Computed values

## isolated H atom on suspended monolayer h-BN with one B monovacancy, transition-state structure for through-plane transport
rev-vdW-DF2 on r2SCAN+rVV10 geometries results
remark: the top is no saddle, but the path's highest minimum
μ_anti,max (PAW sphere): 0.52 Bohr magnetons
max. local moment magnitude (PAW sphere): 0.52 Bohr magnetons